Simulation summary

## zinc-blende aluminum phosphide, molybdenum-on-aluminum substitution, charge +1, 2 unpaired electrons, no free-carrier scattering, 1e20 defects/cm³, 300 K, relaxation-time approximation
HSE06 (partly with r2SCAN force constants) + T-matrix and Boltzmann transport results
remark: the same calculation in r2SCAN missed its lab check on dopants that give free carriers; the defect's scattering is probably a little low; leaves out scattering by the defect's spin or reorientation
frequency up to which the spectral thermal conductivity integrates to 50% of κ_lat: 3.0 THz
phonon mean free path (MFP) at which cumulative κ reaches 50% of the total: 92 nm

## cubic zinc telluride, cadmium-on-zinc substitution, neutral, 1e20 defects/cm³, 300 K, relaxation-time approximation
PBEsol (partly with r2SCAN force constants) + T-matrix and Boltzmann transport results
remark: the same calculation in r2SCAN missed its lab check; a lower structure may have been missed; this charge state may not be the stable one
frequency up to which the spectral thermal conductivity integrates to 50% of κ_lat: 0.88 THz
phonon mean free path (MFP) at which cumulative κ reaches 50% of the total: 530 nm

## zinc-blende Ge0.5Si0.5, calcium-on-silicon substitution, ordered model, charge -2, Ca relaxed off the site, no free-carrier scattering, 1e20 defects/cm³, 300 K, relaxation-time approximation
HSE06 (partly with r2SCAN force constants) + T-matrix and Boltzmann transport results
remark: the same calculation in r2SCAN missed its lab check on dopants that give free carriers; from a small supercell, whose images affect the defect strongly; the real, disordered material conducts heat much less well
frequency up to which the spectral thermal conductivity integrates to 50% of κ_lat: 1.2 THz
phonon mean free path (MFP) at which cumulative κ reaches 50% of the total: 970 nm

## 4H-silicon carbide, nitrogen-on-carbon substitution, 4H polytype, hexagonal (h) C site, charge +1, no free-carrier scattering, 1e20 defects/cm³, 300 K, relaxation-time approximation
HSE06 (partly with r2SCAN force constants) + T-matrix and Boltzmann transport results
remark: the same calculation in r2SCAN missed its lab check on dopants that give free carriers; the defect's scattering is probably a little low
frequency up to which the spectral thermal conductivity integrates to 50% of κ_lat: 4.8 THz
phonon mean free path (MFP) at which cumulative κ reaches 50% of the total: 1000 nm

## ZB gallium arsenide, carbon-on-gallium substitution, charge -1, no free-carrier scattering, 1e20 defects/cm³, 300 K, relaxation-time approximation
PBEsol (partly with r2SCAN force constants) + T-matrix and Boltzmann transport results
remark: the same calculation in r2SCAN missed its lab check on dopants that give free carriers; the defect's scattering is probably a little low; from a small supercell, whose images affect the defect strongly; the force constants are rough
frequency up to which the spectral thermal conductivity integrates to 50% of κ_lat: 1.4 THz
phonon mean free path (MFP) at which cumulative κ reaches 50% of the total: 190 nm

## cubic boron arsenide in F-43m, zinc interstitial, charge +2, no free-carrier scattering, 1e20 defects/cm³, 300 K, relaxation-time approximation
PBEsol (partly with r2SCAN force constants) + T-matrix and Boltzmann transport results
remark: the same calculation in r2SCAN missed its lab check on dopants that give free carriers
frequency up to which the spectral thermal conductivity integrates to 50% of κ_lat: 2.0 THz
phonon mean free path (MFP) at which cumulative κ reaches 50% of the total: 660 nm

## diamond (carbon), substitutional hafnium impurity, neutral, 1e20 defects/cm³, 300 K, relaxation-time approximation
r2SCAN + T-matrix and Boltzmann transport results
remark: this method missed its lab check
frequency up to which the spectral thermal conductivity integrates to 50% of κ_lat: 14 THz
phonon mean free path (MFP) at which cumulative κ reaches 50% of the total: 98 nm

## zinc-blende aluminum arsenide in F-43m, zirconium-on-aluminum substitution, charge +1, no free-carrier scattering, 1e20 defects/cm³, 300 K, relaxation-time approximation
HSE06 (partly with r2SCAN force constants) + T-matrix and Boltzmann transport results
remark: the same calculation in r2SCAN missed its lab check on dopants that give free carriers; the defect's scattering is probably a little low
frequency up to which the spectral thermal conductivity integrates to 50% of κ_lat: 1.8 THz
phonon mean free path (MFP) at which cumulative κ reaches 50% of the total: 130 nm

## w-aluminum nitride, silicon interstitial, charge +4, no free-carrier scattering, 1e20 defects/cm³, 300 K, relaxation-time approximation
r2SCAN + T-matrix and Boltzmann transport results
remark: this method missed its lab check on dopants that give free carriers; the defect's scattering is probably a little low; rough, as an atom is too loosely held to be harmonic
frequency up to which the spectral thermal conductivity integrates to 50% of κ_lat: 3.3 THz
phonon mean free path (MFP) at which cumulative κ reaches 50% of the total: 360 nm

## silicon-I, substitutional germanium impurity, neutral, 1e20 defects/cm³, 300 K, relaxation-time approximation
r2SCAN + T-matrix and Boltzmann transport results
remark: this method missed its lab check
frequency up to which the spectral thermal conductivity integrates to 50% of κ_lat: 1.8 THz
phonon mean free path (MFP) at which cumulative κ reaches 50% of the total: 1100 nm

## β-silicon nitride, boron interstitial, charge +1, no free-carrier scattering, 1e20 defects/cm³, 300 K, relaxation-time approximation
PBEsol (partly with r2SCAN force constants) + T-matrix and Boltzmann transport results
remark: the same calculation in r2SCAN missed its lab check on dopants that give free carriers; the defect's scattering is probably a little low; this method makes the pure crystal's conductivity far too high
frequency up to which the spectral thermal conductivity integrates to 50% of κ_lat: 3.3 THz
phonon mean free path (MFP) at which cumulative κ reaches 50% of the total: 240 nm

## diamond-cubic germanium, substitutional vanadium impurity, charge -1, 2 unpaired electrons, no free-carrier scattering, 1e20 defects/cm³, 300 K, relaxation-time approximation
PBEsol (partly with r2SCAN force constants) + T-matrix and Boltzmann transport results
remark: the same calculation in r2SCAN missed its lab check on dopants that give free carriers; leaves out scattering by the defect's spin or reorientation; from a small supercell, whose images affect the defect strongly; the host's gap nearly or wholly closes in this functional
frequency up to which the spectral thermal conductivity integrates to 50% of κ_lat: 0.95 THz
phonon mean free path (MFP) at which cumulative κ reaches 50% of the total: 610 nm

## cubic indium oxide, palladium-on-indium substitution, S6-symmetric In site, charge +1, no free-carrier scattering, 1e20 defects/cm³, 300 K, relaxation-time approximation
r2SCAN + T-matrix and Boltzmann transport results
remark: this method missed its lab check on dopants that give free carriers; the defect's scattering is probably a little low
frequency up to which the spectral thermal conductivity integrates to 50% of κ_lat: 1.5 THz
phonon mean free path (MFP) at which cumulative κ reaches 50% of the total: 120 nm

## c-boron nitride, tungsten-on-boron substitution, neutral, 1 unpaired electron, 1e20 defects/cm³, 300 K, relaxation-time approximation
r2SCAN + T-matrix and Boltzmann transport results
remark: this method missed its lab check; leaves out scattering by the defect's spin or reorientation; the force constants are rough
frequency up to which the spectral thermal conductivity integrates to 50% of κ_lat: 12 THz
phonon mean free path (MFP) at which cumulative κ reaches 50% of the total: 78 nm

## zinc-blende indium phosphide, aluminum-on-indium substitution, neutral, 1e20 defects/cm³, 300 K, relaxation-time approximation
PBEsol (partly with r2SCAN force constants) + T-matrix and Boltzmann transport results
remark: the same calculation in r2SCAN missed its lab check
frequency up to which the spectral thermal conductivity integrates to 50% of κ_lat: 1.2 THz
phonon mean free path (MFP) at which cumulative κ reaches 50% of the total: 470 nm

## rock-salt magnesium oxide, gadolinium-on-magnesium substitution, charge +1, no free-carrier scattering, 1e20 defects/cm³, 300 K, relaxation-time approximation
PBEsol (partly with r2SCAN force constants) + T-matrix and Boltzmann transport results
remark: the same calculation in r2SCAN missed its lab check on dopants that give free carriers; the defect's scattering is probably a little low
frequency up to which the spectral thermal conductivity integrates to 50% of κ_lat: 6.6 THz
phonon mean free path (MFP) at which cumulative κ reaches 50% of the total: 20 nm